{"formula": "Au1 Ca1 La1 Pd1", "sg": "F4̄3m", "case": "(110) surface, slab thickness = 5.1 Å", "xc": "HSEsol+SOC", "calculated VBM–CBM gap [eV]": 0.00}